r2SCAN run on tetragonal ZrCo2Ge2 in No. 139, +0.8% (110) biaxial strain finished: volume = 14.5 Å³/atom
PBEsol run on orthorhombic Li2KAs in No. 59 finished: volume = 22.8 Å³/atom